SevenNet-l3i5 (machine-learned potential) gives tetragonal Cs2PbF2Cl2 [I4/mmm] a compression modulus of 20 GPa.
LDA (VWN) gives tetragonal Ti4MoPd3 [P4/mmm] an electronic density of states near the Fermi level (within about 0.2 eV) of 1.219 states/eV per atom.
vdW-DF2 predicts that monoclinic Cs3Rb3Cl2Br4 [C2] (remark: doubtful) has a hole eff. mass (directional harmonic avg.) of 1.848 m_e.
WC predicts that orthorhombic ordered Cd0.5Zn0.5S0.75Se0.25 [Cmm2] (+3.6% uniaxial strain along [010]) has a volume per atom of 22.8 Å3/atom.
HLE17 gives monoclinic ordered Sc0.5In0.5YN2 [C2/m] a CBM effective mass of 0.44 m_e.
SevenNet-l3i5 (machine-learned potential) gives monoclinic ScCuSnS3 [P21/m] (on the lattice of YCuSnS3) a softest optical mode frequency at q = 0 (negative if unstable) of 43.96 1/cm.
PET-MAD-S 1.6+D3(BJ) (machine-learned potential) gives Fr2Li3IBr4 [Cm] a v_t (polycrystal) of 1.323 km/s and a θ_D from the mean sound velocity of 137.2 K.
rVV10 predicts that orthorhombic CsNa2Bi [Pmmn] (-1.5% uniaxial strain along [010]) has a volume per atom of 40.9 Å3/atom.
BEEF-vdW predicts that trigonal ZrMoSe3Te [P3m1] (at 2 GPa) has a volume per atom of 23.6 Å3/atom.
r2SCAN+D3(BJ) gives monoclinic Li2TeIBr5 [Cm] (-1% uniaxial strain along [100]) a softest optical mode frequency at q = 0 (negative if unstable) of 60.00 1/cm.
DFT-PBEsol gives trigonal ordered Mg0.75Zn0.25O [P3m1] a volume per atom of 11.9 Å3/atom.
r2SCAN+rVV10+SOC predicts that orthorhombic Ti2Zn2Sn [Cmmm] has an electronic density of states near the Fermi level (within about 0.2 eV) of 0.656 states/eV per atom.
DFT-r2SCAN gives hexagonal Hf2ScN [P63/mmc] (+1.2% uniaxial strain along [11-20]) a c-axis length of 15.64 Å, a density of 9.707 g/cm3, a mean nearest-neighbour distance of 2.495 Å, a distance from scandium to the closest atom in its first coordination shell of 3.226 Å, a longest Sc bond length in the first coordination shell of 3.267 Å and a mean ε_trans of -0.262 %.
DFT-PBEsol predicts that orthorhombic Co2WSi6 [C222] (remark: without LO-TO splitting) has a highest-frequency Γ mode without LO–TO splitting of 447 1/cm.
DFT (LDA) gives Rh2CuAl [Fm-3m] a formation enthalpy of -0.52 eV atom⁻¹.
HSEsol gives orthorhombic SrCuZn2In [Imm2] a calculated band gap of 0.00 eV.
DFT-HSE06 predicts that tetragonal AgCuCdSiSe4 [I-4] (+3.6% uniaxial strain along [110], other dimensions held) has a mean nearest-neighbour distance of 2.425 Å, a distance from copper to the closest atom in its first coordination shell of 2.475 Å and a longest Cu bond length in the first coordination shell of 2.477 Å.
DFT-r2SCAN gives monoclinic InGaAlN3 [Cm] (+1.6% biaxial strain in the (010) plane) a volume per atom of 12.6 Å3/atom.
DFT-r2SCAN gives hexagonal Ti3Pt2NiGa3 [P-62m] an electronic density of states near the Fermi level (within about 0.2 eV) of 0.564 states/eV per atom.
revTPSS gives orthorhombic ZrPb3O8 [C222] (remark: doubtful: it includes the strain energy of another functional's geometry) a mixing enthalpy with respect to I41/amd PbO2 and I41/amd ZrO2 of 18.54 meV/atom.
MACE-MPA-0 (machine-learned potential) predicts that cubic Pt7Ni [Fm-3m] (+2% biaxial strain in the (001) plane, other dimensions held) (remark: without LO-TO splitting) has a highest-frequency Γ mode without LO–TO splitting of 178 1/cm.
DFT-PBEsol predicts that tetragonal ordered HfAuIn0.5Ga0.5 [P-4m2] has a maximum zone-centre vibrational frequency of the computational cell of 193.8 1/cm and a mixing enthalpy with respect to F-43m HfAuIn and F-43m HfAuGa of 11.08 meV/atom.
PET-OMat-S+D3(BJ) (machine-learned potential) gives MgLaNS [P4/mmm] (remark: without LO-TO splitting) a highest-frequency Γ mode without LO–TO splitting of 296 1/cm.
r2SCAN+SOC gives tetragonal ordered Hf0.5Zr0.5RuBi [P-4m2] an electronic density of states near the Fermi level (within about 0.2 eV) of 1.176 states/eV per atom.